| Compound | System | Method | Remark | Result |
|---|---|---|---|---|
| fcc Rh(111)/N-terminated rocksalt TiN(111)/fcc Rh(111) heterostructure with a TiN thickness of 15 atomic planes | layers given from bottom to top, coincidence supercell of 9:7:9 surface cells, strain ≤ 1.2%, close-packed directions rotated by 19° then 19° from one crystal to the next, leads in twin orientation | r²SCAN | an idealized interface | net Bader charge per area of the lower Rh 3.1 e/nm²; net Bader charge per area of the TiN -6.1 e/nm²; net Bader charge per area of the upper Rh 3.1 e/nm² |
| fcc-Rh(111)/MnP-structured PtSi(010) heterointerface | lower crystal first, 16:3 ratio of surface cells, max. strain 2.2%, 8° between close-packed directions of adjacent crystals | r²SCAN | an idealized interface | net Bader charge per area of the lower Rh -3.0 e/nm²; net Bader charge per area of the upper PtSi 3.0 e/nm² |
| the fcc Rh(111) / 1 atomic plane of bcc Ta(110) / fcc Rh(111) junction | listed from the bottom up, matched at 11:9:11 surface cells, strained by up to 0.4%, each crystal's close-packed rows turned from the last one's by 5° then 5°, the two leads twinned | r²SCAN | an idealized interface | net Bader charge per area of the lower Rh -6.4 e/nm²; net Bader charge per area of the Ta 12.8 e/nm²; net Bader charge per area of the upper Rh -6.4 e/nm² |
| fcc Rh (bottom) / fcc Ir (top) interface on (111) planes | the lowest in energy of 3 small samples, listed from the bottom up, strained by up to 0.6%, close-packed rows parallel, with about 50% of the atoms exchanged at random between the two interfacial planes | r²SCAN | the mixing is imposed, and needn't be stable | net Bader charge per area of the lower Rh 1.4 e/nm²; net Bader charge per area of the upper Ir -1.4 e/nm² |